Simulation summary

r2SCAN on HSE06 geometries predicts that a magnesium–aluminum defect pair (MgSi–AlSi) in β-Si3N4 (charge 0, spin 1/2, about C1 symmetry, nucleus: Mg with 4 N at 1.91 to 2.05 Å, part of the defect, 2.05 Å from the atom with the most spin) has a ²⁵Mg quadrupolar coupling constant CQ of -16.7 MHz and a Voronoi atomic spin population ρ of -0.004 electrons.
PBEsol predicts that a 4-atom Mg cluster on hydroxylated monoclinic HfO2(-111), with 2.3 terminal OH and 2.3 bridging OH per nm² (unreacted with the surface) (remark: the same calculation in r2SCAN+rVV10 missed its lab check; may include a change of the surface itself) has a relative energy of the upright or heaped isomer with respect to the flat-lying isomer of 0.31 eV.
r2SCAN predicts that a Zn atom (bonded to 4 O; 3.00 Å from the defect) at an O vacancy with one H 3.4 Å away (charge -1; as H on metal; the missing O was bonded to 3 In and 1 Zn; the metals nearest to the vacant site are In at 1.7 Å, Zn at 2.0 Å, Zn at 2.2 Å, Zn at 2.7 Å and Zn at 3.0 Å) in amorphous In-Zn oxide (In:Zn = 1:3) (remark: such values missed their lab check; a learned potential made the glass; it may ionize in a larger cell; metals trap two of the electrons, and in HSE06 such forms are almost never as stable as charge +1) has an electric quadrupole interaction constant C_Q(⁶⁷Zn) of -20.4 MHz and an electric field gradient asymmetry parameter of 0.69.
r2SCAN ΔSCF on r2SCAN+rVV10 geometries gives a surface O atom (bonded to 3 Zn, and to In of the adsorbate; 0.1 Å above the adsorbate-free surface's top heavy atom; one of 2 alike) beside the adsorbed product of the step InMe3 → InMe2* + Me* on bare wurtzite ZnO(10-10) (coverage 0.75 per nm²) (remark: its lab check passed, but had no case like this; the product may have lower forms) an EB(O 1s) (adsorbate-free surface E_vac = 0, calibrated to one experimental line) of 535.01 eV, an O 1s core-level shift with respect to the substrate line of -0.46 eV, an initial-state part of BE(O 1s) − BE(substrate O 1s) of -0.43 eV and an O 1s XPS shift due to final-state effects, measured from the substrate's own peak of -0.03 eV.
HSE06 gives Sc on Ge's site in rutile GeO2 in P42/mnm (in its lowest form at each charge) (remark: not checked against measurements) a relaxation volume ΔV_rel of the 0 charge state of 9.8 Å^3.
optB88-vdW//rev-vdW-DF2 gives H2O* → OH* + H* on EtCp-precovered Rh(211) (1.7 EtCp/nm²) (cell cross-section 1.78 nm^2) (remark: the same calculation in rev-vdW-DF2 missed its lab check on clean surfaces' barriers) an Ea from the adsorbed reactant of 0.77 eV and a reverse reaction barrier with respect to separately adsorbed products of 1.21 eV.
r2SCAN+rVV10 predicts that initially unpassivated InP(110) with bromine adsorbed to an areal density of 12.2 atoms/nm² (1.47 nm^2 surface supercell) (remark: a rebuilt layer, which a real surface needn't reach; from a provisional projection) has a mean ICOHP in the unmodified structure for the back bonds to P that remain intact when surface In binds 3 added Br and is lifted of -4.81 eV and an ICOHP_avg of retained In–P back bonds following the modification step (lifted surface In coordinated by 3 introduced Br) of -3.69 eV.
r2SCAN predicts that a Ga atom (bonded to 4 O; 2.32 Å from the defect) at an O vacancy (charge +2; the missing O was bonded to 1 In and 2 Ga; nearest metals In at 2.0 Å, Ga at 2.3 Å, Ga at 2.5 Å, Ga at 3.5 Å and Ga at 3.7 Å) in amorphous In-Ga-Zn oxide (In:Ga:Zn = 2:3:1) (remark: not checked against measurements; a learned potential made the glass; includes a lasting rearrangement of the glass; without the cell's charged background, about 0.2 eV higher per unit of positive charge; with the core hole its sign may differ) has an initial-state Ga 1s binding energy relative to the average for gallium in the defect-free film of -0.20 eV and an initial-state contribution to the Ga 1s binding energy shift, referenced to the same atom with no defect present of 0.01 eV.